DFT results

formula, case, theory, remark, absolute height of the 1st of 3 peaks in the oxygen K-edge absorption spectrum [Mb], O K-edge absorption cross section at the 2nd of 3 peaks [Mb], "O K-edge XAS peak height (absolute cross section, 3rd of 3 peaks) [Mb]"
glassy InGaZnO4, "O atom (neighbours Ga at 1.89 Å (which has 4 O), Zn at 1.95 Å (4 O), In at 2.30 Å (6 O), In at 2.50 Å (5 O); 3.98 Å from the defect) at an O vacancy (charge +2; the missing O was bonded to 3 In and 1 Zn; nearest metals In at 2.1 Å, Zn at 2.2 Å, In at 2.4 Å, In at 2.9 Å and Ga at 3.0 Å), spectrum broadened by 1 eV, photon energies calibrated using the experimental ZnO peak", r2SCAN with a full core hole, not checked against measurements; a learned potential made the glass, 0.99, 0.76, 0.65